Simulation summary

| crystal | space group | functional | volume, as a learned potential alone relaxes it [Å³ per atom] | formation energy, as a learned potential alone relaxes it [eV per atom] | energy above rivals, as a learned potential alone relaxes it [meV per atom] |
|---|---|---|---|---|---|
| Ag2MnSe4 | I-42d | a learned potential, which relaxed it where DFT didn't | 25.45 | -0.249 | 93 |
| In2OsO6 | P42/mnm | the learned potential PET-MAD, at its own relaxed structure and not DFT's | 12.15 | -1.447 | 56 |
| NaCuTiF7 | C2/c | a learned potential, which relaxed it where DFT didn't | 14.30 | -2.934 | 17 |
| CeRe2B2 | Fddd | the learned potential PET-OMATPES, at its own relaxed structure and not DFT's | 15.22 | -0.321 | 110 |
| ScMn6Ga4Sn2 | P6/mmm | a learned potential, which relaxed it where DFT didn't | 15.69 | -0.247 | 7 |
| ScSn2F7 | Pnnm | the learned potential PET-MAD, at its own relaxed structure and not DFT's | 17.28 | -3.068 | 83 |
| NaWO2N | P4mm | a learned potential, which relaxed it where DFT didn't | 12.36 | -1.595 | 116 |
| LiPd4S8 | P-3m1 | the learned potential PET-MAD, at its own relaxed structure and not DFT's | 18.89 | -0.380 | 110 |
| Pb2InF7 | C2/m | the learned potential PET-MAD, at its own relaxed structure and not DFT's | 17.11 | -2.633 | 70 |
| RbZnSb2 | P4/nmm | the learned potential PET-MAD, at its own relaxed structure and not DFT's | 32.48 | -0.326 | 70 |
| NiCoSe2O6 | R3 | a learned potential, which relaxed it where DFT didn't | 11.43 | -0.981 | 146 |
| Mn2C3N3 | R-3 | a learned potential, which relaxed it where DFT didn't | 12.45 | 0.126 | 336 |
| VBO4 | P-3m1 | a learned potential, which relaxed it where DFT didn't | 14.21 | -2.386 | 91 |
| FeSbO3 | P2/c | the learned potential PET-OMATPES, at its own relaxed structure and not DFT's | 15.08 | -1.374 | 113 |
| LaMgAl2 | P-3m1 | a learned potential, which relaxed it where DFT didn't | 25.09 | -0.209 | 194 |
| CsRuNb2Te6 | P-1 | the learned potential PET-MAD, at its own relaxed structure and not DFT's | 36.30 | -0.595 | 70 |
| Ag2BaCdC6N6 | P1 | a learned potential, which relaxed it where DFT didn't | 20.33 | 0.124 | 367 |
| KOsI6 | R-3 | a learned potential, which relaxed it where DFT didn't | 34.81 | -0.297 | 129 |
| Na2Ba2GdBi3 | I4cm | the learned potential PET-OMATPES, at its own relaxed structure and not DFT's | 35.33 | -0.844 | 180 |
| BaMgBe4N4 | P4/mcc | a learned potential, which relaxed it where DFT didn't | 13.62 | -1.024 | 152 |
| La4Pd9Ge | Amm2 | a learned potential, which relaxed it where DFT didn't | 19.47 | -0.775 | 112 |
| SrCrTeO6 | P312 | a learned potential, which relaxed it where DFT didn't | 13.33 | -2.045 | 36 |
| Li2Ni4As3 | I4/mmm | the learned potential PET-OMATPES, at its own relaxed structure and not DFT's | 14.08 | -0.459 | 32 |
| Cs2As4O7 | C2 | the learned potential PET-MAD, at its own relaxed structure and not DFT's | 21.21 | -1.464 | 38 |